DFT results

formula & symmetry & theory & remark & magnetization M [μ_B/atom] \\
\hline
Tl$_2$NiMn$_2$O$_6$ & R$\bar{3}$, No. 148 & r2SCAN+rVV10 & the magnetic order is undecided & 0.4 \\